At the r²SCAN+rVV10 level, the band of the bend of OH bonded to Hf and Si (one mode per cell) at the reacting site before the step O-H* + O-Hf(OH)3* → (O)2Hf(OH)2* + H2O (earlier: HfCl4 binds at O-H and loses Cl as HCl, then H2O replaces the grafted group's Cl with OH, releasing HCl (three times)) on amorphous SiO<sub>2</sub> surface carrying 4.1 × 10¹⁴ OH/cm² (1.5 nm² cell) (remark: such values missed their lab check in r2SCAN+rVV10; one small patch, and a learned potential made the glass) shows a harmonic frequency of 1174 cm⁻¹.